Computed values

Task: estimate the r2SCAN+rVV10//rev-vdW-DF2 result for the reaction CHC(CF3)O* + O* → CC(CF3)O* + OH* on the Ru(0001) surface (remark: not checked against measurements).
Answer: reaction energy for separately adsorbed reactants and products 0.60 eV

Task: estimate the r2SCAN+rVV10//rev-vdW-DF2 result for the reaction Mo((CH3)3CN)* + O* → Mo(CH3C(CH2)(CH3)N)* + OH* on Mo(321) (remark: this method puts whole depositions too far uphill).
Answer: reaction energy for separately adsorbed reactants and products 0.32 eV